Nb2Al (space group I4/mmm) by hybrid DFT (HSE06) -> mean atomic volume 17.3 Å3/atom